formula	space group	theory	formation energy per atom [eV per atom]
Ta4CN	P-3m1	r2SCAN+SOC	-0.84